Simulation summary

According to DFT (PBEsol), an O_i^{×} center in Hf3InRh4 in R-3m, no. 166 (32-atom supercell, referenced to the pure elements) has an E_f of -3.1 eV.

According to HSE06 hybrid DFT, a Ga_Co center in Co2Si2Zr in I4/mmm, no. 139 (1 in every 10 substituted) has a substitution energy of 1.6 eV.

At the DFT-LDA level, the (001) surface of GaNb in I41/amd, no. 141 (film thickness 4.9 Å) shows a D(E) averaged from about 0.2 eV below to about 0.2 eV above EF of 0.357 states/eV per atom.

According to HISS, the (001) surface of MnO4Ti in P2/c, no. 13 (film thickness 4.9 Å) (remark: not the ground state) has a largest local spin magnetic moment μ_spin of 2.709 Bohr magnetons.

At the HSE06 hybrid DFT level, Be substituting for Al in Ga3AlP2As2 in P-4m2 (1 in 4) (remark: doubtful: it includes the strain energy of another functional's geometry) shows a substitution energy of 1.7 eV.

At the r2SCAN meta-GGA level, AsGa2P in P1, no. 1 shows a lattice parameter a of 3.932 Å, a b of 8.782 Å and a length of lattice vector c of 10.40 Å.

At the DFT-LDA level, a H_i^{×} center in AuIrLa3 in Cmcm, no. 63 (30 atoms/cell) shows a D(E) averaged from about 0.4 eV below to about 0.4 eV above EF of 0.921 states/eV per atom.

At the LDA (VWN) level, a slab model of the (110) surface of Co2Pt (parent-cubic {100} orientation, thickness of about 7 Å, with replacement of the outermost cobalt by rhodium) shows a net magnetic moment μ of 0.8 μB per atom.

At the DFT (PBEsol) level, a Hf_Y center (site 3 of 4) in CuSn8Y4 in Pmm2, no. 25 (1 in every 8 substituted) shows a substitution energy of 1.3 eV.

According to TPSS, a Br_S center in stannite-type CuGaS4Zn2 (with 25% bromine) has a computed maximum bandgap in the neighbourhood of the Fermi energy of 0.435 eV and a computed HOMO-LUMO gap of 0.000 eV.

According to DFT (PBEsol), the (100) surface of GeKNO in Pca21, no. 29 (film thickness 5.7 Å) has a surface energy γ of 0.8 J/m^2.

At the MACE-MPA-0 (machine-learned potential) level, Co4Cu in R-3m, no. 166 shows a cell volume per atom of 11 Å³ per atom.